MnNbOF5·4H2O [P21] by r2SCAN+rVV10 -> shear modulus 16 GPa, Young's modulus 38 GPa
Nb₂Fe₃Co [#194] by r2SCAN -> shear modulus 81 GPa, Young's modulus 207 GPa